Computed values

PBE predicts that zinc-blende GeC (under uniaxial strain of +2.4% in the [111] direction) has a total energy per atom referenced to zero strain of 8.572 meV atom⁻¹ and a σ_uniaxial (tensile > 0) of 9.242 GPa.

MACE-MPA-0 (machine-learned potential) predicts that Na2 Nb1 O6 Ta1 (space group R3, no. 146) ((0001) in-plane biaxial strain of +2%) has a total energy per atom referenced to zero strain of 6.742 meV atom⁻¹ and a half-trace of the in-plane stress tensor (compression negative) of 4.171 GPa.

MACE-MPA-0+D3(BJ) (machine-learned potential) predicts that Ge1 O6 Sn1 Zn2 (space group R3, no. 146) (ε = +3% along [0001], all other strain components zero) has a total energy per atom referenced to zero strain of 8.027 meV atom⁻¹ and a σ_uniaxial (tensile > 0) of 7.985 GPa.

SevenNet-0 (machine-learned potential) gives Co4 Hf3 Ni2 Si6 (space group F222, no. 22) (ε_biax = +1% in the (001) plane, all other strains zero) a total energy per atom referenced to zero strain of 3.283 meV atom⁻¹ and a half-trace of the in-plane stress tensor (compression negative) of 3.815 GPa.

SevenNet-l3i5 (machine-learned potential) gives Cs2 S2 Zn1 (space group Ibam, no. 72) ((001) in-plane biaxial strain of +4.5%) a total energy per atom referenced to zero strain of 11.20 meV atom⁻¹ and a half-trace of the in-plane stress tensor (compression negative) of 1.068 GPa.

SevenNet-0 (machine-learned potential) gives Ge1 Pd1 Ti1 (space group P6̄2m, no. 189) ((0001) in-plane biaxial strain of -0.5%) a total energy per atom referenced to zero strain of 0.249 meV atom⁻¹ and a half-trace of the in-plane stress tensor (compression negative) of -0.503 GPa.

MACE-MPA-0+D3(BJ) (machine-learned potential) gives Hf1 S1 Se1 (space group P3m1, no. 156) ((0001) in-plane biaxial strain of -3.6%) a total energy per atom referenced to zero strain of 30.27 meV atom⁻¹ and a half-trace of the in-plane stress tensor (compression negative) of -6.295 GPa.

MACE-MPA-0+D3(BJ) (machine-learned potential) predicts that Ga3AsSb2 (space group I-4m2) (+2.4% uniaxial strain along [001]) has a total energy per atom referenced to zero strain of 2.108 meV atom⁻¹ and a σ_uniaxial (tensile > 0) of 1.093 GPa.